compound	symmetry	system	theory	remark	result
Co1 Mo1 Ru1	No. 11	-	DFT-PBEsol	-	density of states within about 0.2 eV of the Fermi level 1.104 states/eV per atom; shear modulus (Hill average) 136.2 GPa; Young's modulus (Hill average) 354.8 GPa; Poisson's ratio (Hill average) 0.302; longitudinal speed of sound in a polycrystal 6.607 km/s; transverse speed of sound in a polycrystal 3.518 km/s
Cu2 La1 Si2 Y1	No. 164	-	HISS	-	density of states within about 0.2 eV of the Fermi level 0.201 states/eV per atom
C1 Hf1 N3 Ti3	No. 123	+3% uniaxial strain parallel to [110]	OFR2	-	density of states within about 0.2 eV of the Fermi level 0.399 states/eV per atom
Mo1 S2 Se2 Ti1	No. 156	-1.5% uniaxial strain parallel to [11-20]	r2SCAN+rVV10	-	density of states within about 0.2 eV of the Fermi level 0.219 states/eV per atom
NbMoCu3Al3	Pmm2	+2.4% uniaxial strain along [001], other dimensions held	DFT-PBEsol	-	density of states within about 0.2 eV of the Fermi level 0.591 states/eV per atom
Ca5 Pt4	No. 12	-	DFT-r2SCAN	doubtful: the k-mesh, or the interpolation on it, may be too coarse	density of states within about 0.2 eV of the Fermi level 0.256 states/eV per atom
BaLaFe2O5	P4/mmm	spins ferromagnetic	MS-B86bl	-	density of states within about 0.2 eV of the Fermi level 0.354 states/eV per atom; spin polarisation near the Fermi level -71.12 %; largest spin moment on one atom 3.615 μB
Cu2 Ga1 Mn1	No. 123	-	rSCAN	not the ground state	density of states within about 0.2 eV of the Fermi level 0.509 states/eV per atom; mean Fermi velocity 6.041 10⁵ m/s; spin polarisation near the Fermi level -37.84 %; largest spin moment on one atom 3.764 μB
Hf1 K1 S2	No. 166	-	OFR2	-	density of states within about 0.2 eV of the Fermi level 0.368 states/eV per atom; mean Fermi velocity 5.667 10⁵ m/s
K1 Pr1 S2	No. 166	(0001)-plane biaxial strain: -0.8%	DFT-PBEsol	doubtful: the cells may be in different spin or electronic states, so their differences needn't come from the stated change	density of states within about 0.2 eV of the Fermi level 2.021 states/eV per atom; mean Fermi velocity 0.446 10⁵ m/s; energy relative to the unstrained cell 0.906 meV/atom; mean in-plane stress, positive in tension -0.598 GPa
C4 Cr4 U1	No. 87	-	LDA+SOC	-	density of states within about 0.2 eV of the Fermi level 1.000 states/eV per atom
Al3 Co4 Si1	No. 146	[1-100], [0001] shear strain component = +1.8%	DFT (LDA)	-	density of states within about 0.2 eV of the Fermi level 0.823 states/eV per atom
Al1 Co4 Ni3	No. 123	lattice parameters set to Ti3Co4Al values	MS0	-	density of states within about 0.2 eV of the Fermi level 0.459 states/eV per atom; spin polarisation near the Fermi level -25.63 %; largest spin moment on one atom 1.803 μB
Al1 Hf5 Hg4	No. 123	-	DFT-PBEsol	-	density of states within about 0.2 eV of the Fermi level 0.825 states/eV per atom
La3 Ru1 Sn1	No. 221	under an applied pressure of 1 GPa	vdW-DF-cx	-	density of states within about 0.2 eV of the Fermi level 0.575 states/eV per atom
Ge2 Ir3 Pt1	No. 187	-	vdW-DF	-	density of states within about 0.2 eV of the Fermi level 0.415 states/eV per atom
N2 Te1 U2	No. 139	[100], [001] shear strain component = +5.4%	DFT (LDA)	-	density of states within about 0.2 eV of the Fermi level 1.693 states/eV per atom; spin polarisation near the Fermi level 94.00 %; largest spin moment on one atom 1.447 μB
Ir2 Pt1 Zr1	No. 123	-	LAK	-	density of states within about 0.2 eV of the Fermi level 0.437 states/eV per atom; mean Fermi velocity 5.919 10⁵ m/s
Au2 Co2 Ga1 Sb1	No. 187	-	DFT-r2SCAN	-	density of states within about 0.2 eV of the Fermi level 0.743 states/eV per atom
HfIr2Cu	P4/mmm	-	DFT-HSE06	-	density of states within about 0.2 eV of the Fermi level 0.546 states/eV per atom; mean Fermi velocity 4.862 10⁵ m/s
Co2 Si2 Y1	No. 139	-	DFT-PBEsol	-	density of states within about 0.2 eV of the Fermi level 0.569 states/eV per atom
Au5Zn4Ge	P4/mmm	at 4 GPa	DFT-r2SCAN	-	density of states within about 0.2 eV of the Fermi level 0.217 states/eV per atom
In1 N2 S1 Ti4	No. 187	(11-20)-plane biaxial strain: -1.2%	MVS	-	density of states within about 0.2 eV of the Fermi level 0.509 states/eV per atom
Fe1 Ru2 Ti3	No. 123	under an applied pressure of 12 GPa	DFT-PBEsol	-	density of states within about 0.2 eV of the Fermi level 0.322 states/eV per atom